Simulation summary

When S on Si's site next to Te on Si's site in diamond cubic Si (Fd-3m) (charge +1, spin 1/2, about Cs symmetry, nucleus: Si with 4 Si at 2.35 to 2.36 Å, 3.87 Å from the atom with the most spin) is calculated with PBEsol on HSE06 geometries (remark: probably depends on the cell's size; sensitive to the k-mesh; the isotropic part lacks core polarization), the ²⁹Si isotropic hyperfine coupling constant is -15.1 MHz and the ²⁹Si anisotropic HFCC A_aniso (A∥ = A_iso + 2A_aniso) is -0.46 MHz.

When the B(C)–Ga(Si) complex in 4H-silicon carbide (4H polytype, charge -1, spin 1/2, on the hexagonal site of Si and the quasi-cubic site of C, about Cs symmetry, nucleus: Si with 3 C at 1.89 to 1.90 Å and 1 B at 1.91 Å, 1.91 Å from the atom with the most spin) is calculated with PBEsol on HSE06 geometries (remark: the isotropic part lacks core polarization), the ²⁹Si isotropic hyperfine coupling constant is 15.3 MHz and the ²⁹Si anisotropic HFCC A_aniso (A∥ = A_iso + 2A_aniso) is 0.28 MHz.